DFT results

Within LC-ωPBE-D3(BJ)/SMD//B3LYP-D4, H2PO4⁻-mediated Si–N bond breaking in the Si(NH2)F2-N(SiH3)2 cluster model of silicon nitride in water (associative attack at 1 molar etchant, with 3 more water molecules included explicitly) (remark: this method missed its lab check; the change with temperature is unreliable; rough, as its top isn't a saddle; ωB97M-V's Si-N barriers are far below those from measured etch rates) is found to have a log10 of the Eyring rate per bond in s⁻¹ (80 °C, 1 mol/L of etchant) of 6.6 and a log10 of the Eyring rate per bond in s⁻¹ (160 °C, 1 mol/L of etchant) of 6.0.
Within r2SCAN-D4/SMD//B3LYP-D4, the aqueous cleavage of the Ge-Si bond of GeH(SiH3)2-SiH3 (a cluster model of SiGe) by F⁻ with NH4⁺ (3 further explicit waters, etchant at 1 mol/L, its parts already together, direct path with no adduct) (remark: this method missed its lab check; the change with temperature is unreliable; ωB97M-V's barriers for Ge and SiGe are far above those from measured etch rates) is found to have a log10 of the Eyring rate per bond in s⁻¹ (80 °C, 1 mol/L of preassociated etchant) of -15.6.